Computed values

When the (331) Cu surface [Fm3̄m, #225] (stepped surface with (111) terraces, unreconstructed) is calculated with PBEsol (remark: not checked against measurements), the vacuum work function is 4.54 eV. In the lab, Cu (Fm-3m) shows a work function of 4.8 eV (photoelectric).